According to TASK, Li2CaSiS4 [I-42m] has an effective mass of electrons of 0.50 m_0.
At the TASK level, LuAlSi2O7 [C2] shows an effective mass of electrons of 0.53 m_0.
At the PBEsol level, Rb2Ra2O3 [C2/m] shows an effective mass of electrons of 0.34 m_0.
According to r²SCAN, Fr2Ag3Cl5 [C2/m] has an effective mass of electrons of 0.40 m_0.
According to GLLB-SC, Sr3BiBr3 [Pm-3m] has an effective mass of electrons of 0.45 m_0.
At the r2SCAN+D3(BJ) level, ZrPt2S2Se4 [C2/m] (remark: doubtful) shows an effective mass of electrons of 0.77 m_0.
At the mTASK level, NaAgF2 [R-3m] shows an effective mass of electrons of 1.42 m_0.
According to vdW-DF-cx, Ge2TiF8 [C2/m] (remark: doubtful) has an effective mass of electrons of 6.99 m_0.
According to r²SCAN, CuAg2C3N3Se3 [Cm] has an effective mass of electrons of 0.47 m_0.
At the LDA level, MgHg2S3 [Cc] shows an effective mass of electrons of 0.08 m_0.
According to PBEsol, MgCd2ZnSe4 [Pmm2] has an effective mass of electrons of 0.10 m_0.
According to r²SCAN, Ba2HfPtO6 [Fm-3m] (remark: doubtful) has an effective mass of electrons of 0.46 m_0.
At the r²SCAN level, ordered Mg0.25Hg0.5Zn0.25Te [R3m] shows an effective mass of electrons of 0.04 m_0.
At the GLLB-SC level, B5N4As [I-4] (remark: doubtful) shows an effective mass of electrons of 0.37 m_0.
According to r²SCAN, Mg2Cd4ZnS7 [R3m] has an effective mass of electrons of 0.21 m_0.
According to PBEsol, LaInTe2 [R3m] has an effective mass of electrons of 0.51 m_0.
At the TASK level, LaInSe2 [Pmn21] (remark: doubtful) shows an effective mass of electrons of 1.98 m_0.
At the HLE17 level, CaZnSi2N4 [I-4] shows an effective mass of electrons of 0.35 m_0.
According to AM05, Cd6MgS7 [R3m] has an effective mass of electrons of 0.15 m_0.
At the AM05 level, Cs3KMoWO8 [P3m1] shows an effective mass of electrons of 3.59 m_0.
According to TASK, K4ZnNiSe4 [C2/m] has an effective mass of electrons of 0.99 m_0.
At the HSE06 level, Ga5AlPAs5 [P3m1] shows an effective mass of electrons of 0.15 m_0.
At the r²SCAN level, TlKHgTe [F-43m] shows an effective mass of electrons of 0.34 m_0.
At the r2SCAN+D3(BJ) level, Sr2AuP [Fm-3m] shows an effective mass of electrons of 0.16 m_0.